Simulation summary

methylated a-SiO₂ (SiOCH model) with 2.8 Si-CH₃ and 1.4 OH per nm², bis(hexafluoroacetylacetonato)copper adsorbed, lateral cell area 2.90 nm², under 10 Pa of gas by transition-state theory on ωB97M-V//r2SCAN+rVV10 (remark: not checked against measurements; one patch of a glass that a learned potential made; the slab may have a lower form) → log10 of the equilibrium fractional coverage by the intact molecule, ignoring reactions (250 °C) -3.0
bare TiN(100) slab, bis(cyclopentadienyl)nickel adsorbed on a full inhibitor layer of butanethiol (bound by BuSH → C4H9S* + ½ H2; 5.6 per nm²), less one molecule per cell,, 1.78 nm² supercell by optB88-vdW//r2SCAN+rVV10 (remark: not checked against measurements; the reference layer relaxed to a lower form) → molecular adsorption energy (negative if bound) -0.65 eV
amorphous HfO2 with 6.7 OH per nm², HfI4 adsorbed on a full inhibitor layer of acetic acid (bound by AcOH + OH* → C2H3O2* + H2O; 6.7 per nm²), less one molecule per cell,, 1.19 nm² cell by rev-vdW-DF2//r2SCAN+rVV10 (remark: not checked against measurements; includes a rearrangement of the surface; one patch of a glass that a learned potential made) → molecular adsorption energy (negative if bound) -1.24 eV
Ru(0001) with 1 ML of H in fcc hollow sites, reaction MoF6 → MoF5* + F*, lateral cell area 1.01 nm², under 10 Pa of gas by transition-state theory on r2SCAN+rVV10 (remark: this method missed its lab check on sticking probabilities; another reaction may be faster; the saddle may be that of another motion) → log10 of the reverse rate constant in s⁻¹ (250 °C) 12.0